DFT results

Task: estimate the HSE06-D3//r2SCAN+rVV10 result for atomic H adsorbed on Si(111), with one CH3 on each top Si atom (coverage 0.87 per nm², reacted: CH4 (with CH3 from the surface, unbound)) (remark: not checked against measurements; other products may be lower).
Answer: reactive adsorption energy from the gas (negative if exothermic) -1.63 eV

Task: estimate the HSE06-D3//r2SCAN+rVV10 result for trimethylsiloxy-functionalized α-cristobalite SiO2(101) (2.4 OSiMe3 and 2.4 OH per nm²) with adsorbed SiF2 (coverage 0.61 per nm², reacted: SiCH3F2 (with CH3 from the surface, on Si)) (remark: not checked against measurements; one of several forms of this termination; other products may be lower).
Answer: reactive adsorption energy from the gas (negative if exothermic) -1.75 eV